Calculated properties

| formula | system | functional | remark | result |
|---|---|---|---|---|
| the aqueous cleavage of the Zr-N bond of Zr(OH)3-NH2 (a cluster model of the oxidised surface of a nitride of Zr) by acid hydrolysis with H3O⁺ | 3 further explicit waters, etchant at 1 mol/L, hydrolysis | ωB97M-V/SMD//B3LYP-D4 | this method missed its lab check; includes the metal's uptake of water; the metal may hold too few waters | reactant complex (RC) electronic energy relative to infinitely separated reactants -188.8 kJ mol⁻¹; ΔE_elec(TS, Zr–N cleavage) vs. separated reactants -134.5 kJ mol⁻¹; electronic energy of the product complex relative to the isolated reactants -176.4 kJ mol⁻¹ |
| reaction of H₂O₂ with AlF₂(H₂O)–OAl(OH)₂(H₂O) (model compound for Al₂O₃) in water that cleaves the Al–O linkage but not the reagent's O–O bond | 3 extra explicit H2O, [etchant] = 1 M, incoming ligand coordinates to the metal first | ωB97M-V/SMD//B3LYP-D4 | this method missed its lab check; includes the metal's uptake of water; the metal may hold too few waters; forms with a further bridge, which can be much lower, were left out | reactant complex (RC) electronic energy relative to infinitely separated reactants -90.5 kJ mol⁻¹; electronic energy of transition state 1 (aluminum–oxygen bond formation) referenced to the infinitely separated reactants -82.8 kJ mol⁻¹; electronic energy change from the separated reactants to the first intermediate (metal bearing a new group other than water, bond still intact) -89.0 kJ mol⁻¹; electronic energy of TS2 (2 H transfers) relative to the separated reactants -55.8 kJ mol⁻¹; electronic energy of IM2 (uncleaved, with a new non-water group attached to the metal) relative to the sum of the isolated reactant energies -71.1 kJ mol⁻¹; TS3 electronic energy (Al-O bond breaks, vs. free reactants) -32.4 kJ mol⁻¹ |
| Ge–O bond cleavage in Ge(OH)₃-OGe(OH)₃ (a cluster model of GeO₂) by F⁻ in aqueous solution | 3 extra explicit H2O, [etchant] = 1 M, associative pathway | ωB97M-V/SMD//B3LYP-D4 | this method missed its lab check | reactant complex (RC) electronic energy relative to infinitely separated reactants -86.7 kJ mol⁻¹; electronic energy of transition state 1 (germanium–fluorine bond formation) referenced to the infinitely separated reactants -78.5 kJ mol⁻¹; electronic energy ΔE of the addition intermediate referenced to the free reactants -95.0 kJ mol⁻¹; electronic energy of the second transition state (Ge–O bond breaking) with respect to the isolated reactants -43.0 kJ mol⁻¹; electronic energy of the product complex relative to the isolated reactants -90.5 kJ mol⁻¹ |
| breaking of the Si–H bond in SiH₃-H by aqueous OH⁻ | 3 extra explicit H2O, [etchant] = 1 M, associative pathway | ωB97M-V/SMD//B3LYP-D4 | this method missed its lab check | reactant complex (RC) electronic energy relative to infinitely separated reactants -11.7 kJ mol⁻¹; electronic energy of transition state 1 (silicon–oxygen bond formation) referenced to the infinitely separated reactants -6.1 kJ mol⁻¹; electronic energy change from the separated reactants to the first intermediate (adduct) -24.9 kJ mol⁻¹; electronic energy of the second transition state (Si–H bond breaking) with respect to the isolated reactants 13.7 kJ mol⁻¹; electronic energy of the second intermediate (bond cleaved, new group on the central atom) relative to the separated reactants 2.0 kJ mol⁻¹; relative electronic energy of TS3 (H transfer, separated reactants set to zero) 3.8 kJ mol⁻¹ |
| reaction of H₂O₂ with YCl₂(H₂O)–OY(OH)₂(H₂O) (model compound for Y₂O₃) in water that cleaves the Y–O linkage but not the reagent's O–O bond | 3 extra explicit H2O, [etchant] = 1 M, incoming ligand coordinates to the metal first | ωB97M-V/SMD//B3LYP-D4 | this method missed its lab check; includes the metal's uptake of water; the metal may hold too few waters; forms with a further bridge, which can be much lower, were left out | reactant complex (RC) electronic energy relative to infinitely separated reactants -164.0 kJ mol⁻¹; electronic energy of transition state 1 (yttrium–oxygen bond formation) referenced to the infinitely separated reactants -134.8 kJ mol⁻¹; electronic energy change from the separated reactants to the first intermediate (metal bearing a new group other than water, bond still intact) -164.7 kJ mol⁻¹; electronic energy change from the isolated reactants to transition state 2 (hydrogen transfer) -156.5 kJ mol⁻¹; electronic energy of IM2 (uncleaved, with a new non-water group attached to the metal) relative to the sum of the isolated reactant energies -185.9 kJ mol⁻¹; electronic energy change from the separate reactants to transition state 3 (2 hydrogen transfers) -140.9 kJ mol⁻¹ |
| Si–Si bond cleavage in the SiGe cluster model SiH(GeH₃)(SiH₃)-SiH₃ by OH⁻ in aqueous solution | 3 extra explicit H2O, [etchant] = 1 M, associative pathway | ωB97M-V/SMD//B3LYP-D4 | this method missed its lab check | reactant complex (RC) electronic energy relative to infinitely separated reactants -22.0 kJ mol⁻¹; electronic energy of transition state 1 (silicon–oxygen bond formation) referenced to the infinitely separated reactants -16.9 kJ mol⁻¹; electronic energy change from the separated reactants to the first intermediate (adduct) -41.4 kJ mol⁻¹; TS2 electronic energy referenced to the free reactants (Si-Si bond-breaking step) -3.5 kJ mol⁻¹; electronic energy of the second intermediate (bond cleaved, new group on the central atom) relative to the separated reactants -16.1 kJ mol⁻¹; relative electronic energy of TS3 (H transfer, separated reactants set to zero) -7.2 kJ mol⁻¹ |
| the aqueous cleavage of the Si-Si bond of Si(OH)3-SiH3 (a cluster model of silicon) by HF | 6 further explicit waters, etchant at 1 mol/L, associative path | ωB97M-V/SMD//B3LYP-D4 | this method missed its lab check | reactant complex (RC) electronic energy relative to infinitely separated reactants -51.3 kJ mol⁻¹; electronic energy of transition state 1 (silicon–fluorine bond formation) referenced to the infinitely separated reactants -22.7 kJ mol⁻¹; electronic energy ΔE of the addition intermediate referenced to the free reactants -37.2 kJ mol⁻¹; electronic energy of the second transition state relative to the separated reactants (Si-Si breaks and H transfer) 3.8 kJ/mol; electronic energy of the product complex relative to the isolated reactants -178.7 kJ mol⁻¹ |
| aqueous cleavage of the Ge-O bond of GeH3-OH by H2O2 (keeping its O-O bond) | 3 extra explicit H2O, [etchant] = 1 M, associative pathway | ωB97M-V/SMD//B3LYP-D4 | this method missed its lab check | reactant complex (RC) electronic energy relative to infinitely separated reactants -29.0 kJ mol⁻¹; relative electronic energy of TS1 (Ge–O formation and 4 H transfers, separated reactants taken as zero) 46.8 kJ mol⁻¹; electronic energy ΔE of the addition intermediate referenced to the free reactants -15.8 kJ mol⁻¹; electronic energy of the product complex relative to the isolated reactants -27.9 kJ mol⁻¹ |
| aqueous oxidation of the Si-Si bond of SiH2(SiH3)-SiH3 (a cluster model of silicon) by H2O2 with H3O⁺ | 3 additional explicit water molecules, 1 M preassociated etchant, single-step oxidation | ωB97M-V/SMD//B3LYP-D4 | this method missed its lab check | reactant complex (RC) electronic energy relative to infinitely separated reactants -20.2 kJ mol⁻¹; electronic energy of the product complex relative to the isolated reactants -527.5 kJ mol⁻¹ |
| Si–Sn bond oxidation by peracetic acid in water (SiF₃–SnH₃ cluster model of SiGeSn) | multistep oxidation in 1 M etchant with 3 extra explicit solvent waters | ωB97M-V/SMD//B3LYP-D4 | this method missed its lab check | reactant complex (RC) electronic energy relative to infinitely separated reactants -29.4 kJ mol⁻¹; relative electronic energy of TS1 (Si–O formation and 2 H transfers, separated reactants taken as zero) -16.6 kJ mol⁻¹; electronic energy ΔE of the addition intermediate referenced to the free reactants -34.6 kJ mol⁻¹; electronic energy of the second transition state relative to the separated reactants (Sn-O forms, Si-Sn breaks, O-O breaks and 2 H transfers) -17.4 kJ/mol; electronic energy of the product complex relative to the isolated reactants -530.2 kJ mol⁻¹ |
| aqueous oxidation of the Si-H bond of Si(SiH3)(NH2)(OH)-H (a cluster model of silicon with nitrogen) by H2O2 | multistep oxidation in 1 M etchant with 3 extra explicit solvent waters | ωB97M-V/SMD//B3LYP-D4 | this method missed its lab check | reactant complex (RC) electronic energy relative to infinitely separated reactants -32.6 kJ mol⁻¹; electronic energy of the first saddle point (Si–O bond making with H transfer) relative to the separated-reactant asymptote 3.3 kJ mol⁻¹; electronic energy change from the separated reactants to the first intermediate (adduct) -12.1 kJ mol⁻¹; electronic energy of TS2 (3 H transfers) relative to the separated reactants 5.2 kJ mol⁻¹; electronic energy of the second intermediate (adduct) relative to the isolated reactants -80.4 kJ mol⁻¹; electronic energy of the product complex relative to the isolated reactants -497.2 kJ mol⁻¹ |
| aqueous cleavage of the Si-Si bond of SiH(OSiH3)2-SiH3 (a cluster model of silicon's native oxide) by F⁻ | 3 extra explicit H2O, [etchant] = 1 M, associative pathway | ωB97M-V/SMD//B3LYP-D4 | this method missed its lab check | reactant complex (RC) electronic energy relative to infinitely separated reactants -45.7 kJ mol⁻¹; electronic energy of transition state 1 (silicon–fluorine bond formation) referenced to the infinitely separated reactants -36.0 kJ mol⁻¹; electronic energy change from the separated reactants to the first intermediate (adduct) -56.2 kJ mol⁻¹; electronic energy of the second intermediate (bond cleaved, new group on the central atom) relative to the separated reactants -29.3 kJ mol⁻¹; electronic energy of TS3 (Si–O bond formation) relative to separated reactants -26.6 kJ mol⁻¹; electronic energy of the third intermediate relative to the separated reactants (with the bond broken and a new group on the center) -27.0 kJ/mol |